Crystal; Case; Theory; Remark; Infrared intensity lost (per cell, as that of one line of the same height) [km/mol]
hydroxylated α-cristobalite SiO₂(101) (single silanols, 4.9 OH/nm²); loss peak (mostly the O-H stretch of weakly hydrogen-bonded OH bonded to Si) in the infrared difference spectrum (after less before, reacting groups only, field normal to the surface, 20 cm-1 line width) of the step O-SiMe3* + AlMe2(OiPr) → O-AlMe(OiPr)* + SiMe4 (earlier: SiMe3(NMe2) binds at O-H and loses NMe2 as HNMe2), in-plane cell area of 1.6 nm²; r2SCAN+rVV10; "not checked against measurements; the product may have lower forms"; 17